perovskite GdGaO$_{3}$ was studied in r2SCAN, where its elongation of the equilibrium shape equals 1.07, its flatness of the equilibrium shape equals 1, its share of the equilibrium shape on its main form of face equals 57 %, its mean surface energy of the equilibrium shape equals 1.416 J/m², its formation energy of a 5 nm particle equals -2.811 eV per atom and its sphericity of the equilibrium shape equals 0.93.

Within PBEsol, Mo$_{5}$Ge$_{3}$ (I4/mcm) is found to have a bulk modulus of 236 GPa.

Within DD-r2SCANH with spin-orbit coupling, Sc$_{2}$Zr$_{8}$O$_{19}$ (P$\bar{4}$m2) is found to have an excess of the least direct gap over the band gap by DD-r2SCANH of 0.13 eV.

Within r2SCAN, the (1 0 0) UFe₂Al₁₀ surface (Cmcm) is found to have a surface energy of 1.33 J/m².

Within r2SCAN, the (111) surface plane of Bi$_{2}$MoO$_{6}$ (Cmce) (remark: perhaps lowered by a distortion) is found to have a surface energy of 0.54 J/m².

Pb$_{7}$MgAl$_{16}$Te$_{32}$ (I422) was studied in HSEsol, where its calculated band gap equals 1.51 eV.

Within HSE06, NaSr$_{3}$Be$_{3}$(BO$_{3}$)$_{3}$F$_{4}$ (R3m) is found to have a calculated least direct gap of 6.80 eV.

PdSe$_{2}$O$_{5}$ (C2/c) was studied in the Bethe-Salpeter equation (on r2SCAN's bands), where its binding energy of the lowest singlet exciton by the Bethe-Salpeter equation equals 1.223 eV, its separation of the lowest singlet from the first that isn't dark equals 1214 meV and its height of the lowest singlet exciton above the lowest triplet equals 701.3 meV.

Within r2SCAN, AgCd$_{2}$InS$_{4}$ (Pmn2$_{1}$) is found to have a density of 4.78 g/cm³, an energy above competing phases of 1 meV/atom and a cohesive energy of 3.09 eV/atom.

Ba$_{3}$(UO$_{2}$)$_{2}$(As$_{2}$O$_{7}$)(AsO$_{4}$)$_{2}$ (C2/c) was studied in r2SCAN+rVV10, where its bulk modulus equals 58 GPa.

Within r2SCAN+rVV10, a neutral Ti vacancy in PbTiO4 (I41md) is found to have a change of the net moment by a vacancy of 2 μB.

Within PBE0, Mg$_{8}$Sc$_{15}$VO$_{32}$ (R$\bar{3}$m) is found to have a density of 3.59 g/cm³ and an energy above competing phases of 38 meV/atom.

Within r2SCAN, the (110) surface of MnGa4 (Im-3m) (remark: on (110), N next to Ga, H to Mn) is found to have an energy of NH3's fragments side by side in r2SCAN of -0.61 eV.

Within r2SCAN, SrRu3O9 (P21/m) is found to have a largest atomic moment of 1.02 μB, a magnetisation of 0.00 T and a size of the spin polarisation at Fermi level of 0.00 %.

Hf$_{5}$Ge$_{4}$ (Pnma) was studied in revTPSS, where its magnetic moment equals 0.00 μB per atom.

Within PBEsol, CdGa$_{7}$Al$_{8}$Sb$_{16}$ (P1) is found to have a volume of 29.1 Å³ per atom.